Computed values

Mg₃Cd₃SSe₅ [Cm], Bi_Mg (site 2 of 3), 1/9 substitution by MS2 (remark: doubtful: it includes the strain energy of another functional's geometry) => ΔE_sub 3.8 eV